Computed values

- PtSbSe in #31: r2SCAN+D3(BJ) density of states within about 0.2 eV of the Fermi level 0.484 states/eV per atom
- (0001) MgNi3 surface in #194, 6.2 Å film: SOGGA density of states within about 0.2 eV of the Fermi level 1.333 states/eV per atom, spin polarisation near the Fermi level -69.89 %, largest spin moment on one atom 0.578 μB
- MgYPt2 in Fm-3m, (110) surface, 7.0 Å film: HSE06 (remark: doubtful) density of states within about 0.2 eV of the Fermi level 0.210 states/eV per atom
- MgLa2 in P4/mmm, (110) surface, 7.9 Å film: r2SCAN density of states within about 0.2 eV of the Fermi level 1.245 states/eV per atom
- Hf2Co6B in Fm-3m: PBEsol density of states within about 0.2 eV of the Fermi level 0.801 states/eV per atom, spin polarisation near the Fermi level 2.51 %, shear modulus (Hill average) 104.3 GPa, Young's modulus (Hill average) 269.8 GPa, elastic constant C11 336.7 GPa, elastic constant C12 158.6 GPa
- W5Mo in P4/mmm, (101) surface, 12.0 Å film: HSE06 density of states within about 0.2 eV of the Fermi level 0.496 states/eV per atom
- AlTa in #194: PBEsol density of states within about 0.2 eV of the Fermi level 0.480 states/eV per atom, mean Fermi velocity 5.932 10⁵ m/s
- NTiZr in #59: optB86b-vdW density of states within about 0.2 eV of the Fermi level 0.777 states/eV per atom
- (100) NiTi2 surface in #139, 13.4 Å film: r2SCAN+rVV10 density of states within about 0.2 eV of the Fermi level 0.883 states/eV per atom
- MgPd2Zr in #225: HSE06 density of states within about 0.2 eV of the Fermi level 0.526 states/eV per atom, mean Fermi velocity 6.281 10⁵ m/s
- (110) Ag9Cu surface in #47, 4.6 Å film: HSE06 density of states within about 0.2 eV of the Fermi level 0.223 states/eV per atom
- Nb2O6Y in #12: HISS density of states within about 0.2 eV of the Fermi level 0.273 states/eV per atom
- As2Zr3, (001) surface slab, about 10 Å thick, with Ta for the outermost Zr: HSEsol density of states within about 0.2 eV of the Fermi level 0.489 states/eV per atom
- (110) Co2NiPd2 surface in #107, 7.4 Å film: r2SCAN density of states within about 0.2 eV of the Fermi level 0.927 states/eV per atom, spin polarisation near the Fermi level -70.00 %, largest spin moment on one atom 2.200 μB
- (110) Ba4CuZn surface in #123, 11.3 Å film: PBEsol density of states within about 0.2 eV of the Fermi level 1.029 states/eV per atom
- Y3PtZn2 in P-3m1: MS-B86bl density of states within about 0.2 eV of the Fermi level 0.584 states/eV per atom
- V4Pt in R-3m: WC density of states within about 0.2 eV of the Fermi level 1.053 states/eV per atom
- CrRh2, (010) surface slab, about 14 Å thick ({10-10} on the underlying hexagonal axes), with Ir for the outermost Rh: WC density of states within about 0.2 eV of the Fermi level 1.267 states/eV per atom
- CaY2Zn2, (100) surface slab, about 12 Å thick (on the ordered crystal's own axes), with Er for the outermost Y: PBEsol density of states within about 0.2 eV of the Fermi level 1.825 states/eV per atom, spin polarisation near the Fermi level -46.44 %, largest spin moment on one atom 2.376 μB
- (001) PtSn4 surface in #125, 11.2 Å film: r2SCAN (remark: doubtful) density of states within about 0.2 eV of the Fermi level 0.379 states/eV per atom
- GaTiZn in #194: mBEEF density of states within about 0.2 eV of the Fermi level 0.378 states/eV per atom
- (101) Ni2RhZn3 surface in #123, 8.3 Å film: PBEsol density of states within about 0.2 eV of the Fermi level 0.585 states/eV per atom
- (100) GaRhSr surface in #129, 17.4 Å film: HSE06 density of states within about 0.2 eV of the Fermi level 0.383 states/eV per atom
- MgScCuZn in F-43m, (110) surface, 4.5 Å film: PBEsol density of states within about 0.2 eV of the Fermi level 0.716 states/eV per atom
- Hf3Au2CuAl3 in P-62m, (10-10) surface, 17.5 Å film: PBEsol density of states within about 0.2 eV of the Fermi level 0.548 states/eV per atom
- (10-10) Al3Au2Hf3Ir surface in #189, 17.3 Å film: HISS density of states within about 0.2 eV of the Fermi level 0.338 states/eV per atom
- Np2Pd2In in P4/mbm: LDA (remark: not the ground state) density of states within about 0.2 eV of the Fermi level 3.580 states/eV per atom, spin polarisation near the Fermi level 83.79 %, largest spin moment on one atom 3.332 μB
- Al3Au2NiSc2Zr, (010) surface slab, about 12 Å thick ({10-10} on the underlying hexagonal axes), with Ag for the outermost Au: HSE06 density of states within about 0.2 eV of the Fermi level 0.537 states/eV per atom
- (10-10) NbNi3 surface in #194, 8.8 Å film: LDA density of states within about 0.2 eV of the Fermi level 0.529 states/eV per atom
- Pt2Ag3 in R-3m, (10-11) surface, 7.2 Å film: r2SCAN density of states within about 0.2 eV of the Fermi level 0.477 states/eV per atom
- MnAl3, (100) film, about 9 Å thick: PBEsol density of states within about 0.2 eV of the Fermi level 0.527 states/eV per atom, spin polarisation near the Fermi level -3.09 %, largest spin moment on one atom 2.568 μB
- (11-20) CsF6Pt surface in #166, 8.0 Å film: r2SCAN density of states within about 0.2 eV of the Fermi level 1.786 states/eV per atom